Within r2SCAN, a (110) slab of tetratantalum hafnium pentacarbide (HfTa4C5) [I4/m, tetragonal] (film 10.0 angstroms in thickness) is found to have a N(E) within ~0.2 eV of E_F of 0.337 states/eV per atom. Within rMS-RPBEl, a (010) slab of RbGaP [C2/m, monoclinic] (film 7.9 angstroms in thickness) is found to have an ionization potential (IP) of 2.14 eV. The (110) surface of Hf3Zr2CN4 [I4/mmm] (4.5 Å film) was studied in PBEsol, where its workfunction equals 2.86 eV. Within LDA, Ni substituting for Cu (6-fold site) in SrPtCu4 [P-6m2] (1 in 24) is found to have a N(E) within ~0.4 eV of E_F of 0.316 states/eV per atom. Within HSE06, the point defect Pt_Ir in tetragonal VIr (sublattice concentration 1/16) (remark: doubtful: the cells may differ in a second way, such as a distortion that only some of them made, so their differences needn't come from the stated change) is found to have a N(E) within ~0.4 eV of E_F of 0.605 states/eV per atom. A neutral Hf interstitial in HfTi2SnS8 [P2/m] (24-atom cell) was studied in r2SCAN+D3(BJ), where its largest displacement of a host atom equals 0.383 angstrom. Within PBEsol, the point defect Mg_Cu in Cs4Cu2SbBi [Amm2, orthorhombic] (sublattice concentration 1/8) (remark: doubtful) is found to have a substitutional energy of 0.05 eV. A two-dimensional (2D) nanosheet of WMoSSe3 [Pm, monoclinic] (thickness of 2 layers) was studied in r2SCAN+D3(BJ), where its reciprocal of the direction-averaged inverse hole effective mass equals 1.225 m_0.